According to DFT-r2SCAN, CdHg4Se2Te3 (space group Imm2, no. 44) (-0.5% biaxial strain in the (010) plane) has a d_max from Hg to its first coordination shell of 2.831 Å and a (010) out-of-plane strain of 0.484 %.
According to DFT-r2SCAN, Hg2ZnAu6Pt3 (space group Cmm2, no. 35) (-1% biaxial strain in the (100) plane) has a d_max from Hg to its first coordination shell of 3.009 Å and a (100) out-of-plane strain of 1.485 %.
At the DFT-r2SCAN level, ZnHgBeS3 (space group Imm2, no. 44) (+1.5% biaxial strain in the (100) plane) shows a d_max from Hg to its first coordination shell of 2.557 Å and a (100) out-of-plane strain of -1.124 %.
At the HSE06+D3 level, Hg2Br3I (space group Cm) (at 0.5 GPa) shows a d_max from Hg to its first coordination shell of 2.634 Å and a change in cell volume of -6.909 %.
At the r2SCAN+D3(BJ) level, HgGaBr4 (space group P-1) shows a d_max from Hg to its first coordination shell of 2.645 Å.
According to DFT-r2SCAN, HgAg2GeS3Te (space group Cm, no. 8) (-1.5% biaxial strain in the (001) plane) has a d_max from Hg to its first coordination shell of 2.738 Å and a (001) out-of-plane strain of 1.949 %.